{"formula": "low-density a-InGaZnO4 model with ρ = 5.24 g·cm⁻³", "case": "O atom (neighbours Ga at 1.85 Å (which has 4 O), Zn at 1.98 Å (4 O), Zn at 2.00 Å (4 O), Zn at 2.29 Å (4 O); 2.15 Å from the defect) at an O vacancy (charge +2; the missing O was bonded to 1 Ga and 2 Zn; nearest metals Zn at 1.9 Å, Zn at 2.0 Å, Ga at 2.2 Å, Zn at 3.3 Å and Ga at 3.5 Å)", "xc": "r2SCAN meta-GGA", "remark": "such values missed their lab check; a learned potential made the glass", "quadrupole coupling C_Q of ¹⁷O [MHz]": -3.25, "field-gradient asymmetry η": 0.64}
{"formula": "α-cristobalite SiO2(101) with 4.9 single silanols per nm²", "case": "surface O atom (bonded to Si, and to Zr of the adsorbate; 0.3 Å below the adsorbate-free surface's top heavy atom) beside the adsorbed product of the step O-ZrCl3* + H2O → O-ZrCl2(OH)* + HCl (earlier: ZrCl4 binds at O-H and loses Cl as HCl), coverage 0.61 per nm²", "xc": "PBEsol ΔSCF on r2SCAN+rVV10 geometries", "remark": "its lab check passed, but had no case like this; the product may have lower forms", "core-level O 1s binding energy (from the vacuum level of the adsorbate-free surface, calibrated to one measured line) [eV]": 536.99, "core-level O 1s binding-energy shift (relative to the substrate's own line) [eV]": -0.96}
{"formula": "RuH(PF2)(PF3)2 adsorbed on the Ru(0001) surface", "xc": "optB88-vdW//rev-vdW-DF2", "remark": "the same calculation in rev-vdW-DF2 missed its lab check", "formation energy (against Ru(s), HF(g), PH3(g) and H2(g)) [eV]": -8.61}
{"formula": "diamond cubic Si", "sg": "Fd-3m", "case": "Y on Si's site, charge +1, Y relaxed off the site, no free-carrier scattering", "xc": "HSE06 (partly with r2SCAN force constants) + T-matrix and Boltzmann transport", "remark": "the same calculation in r2SCAN missed its lab check on dopants that give free carriers; rough, as its electronic state depends on the k-points", "threshold defect concentration (lowering the lattice thermal conductivity at 300 K by 10%) [cm⁻³]": 1.8e+18, "threshold defect concentration (lowering the lattice thermal conductivity at 300 K by 50%) [cm⁻³]": 3.4e+19}